crystal, system, functional, remark, ¹⁷O quadrupole coupling C_Q (eQV_zz/h) [MHz], EFG asymmetry parameter η
amorphous InGaZnO4 of low density (5.53 g/cm³), "O atom (bonded to 2 Ga and 1 Zn at 1.86 to 1.96 Å), defect-free, quenched sample 4", r2SCAN meta-GGA, such values missed their lab check; a learned potential made the glass, 5.59, 0.11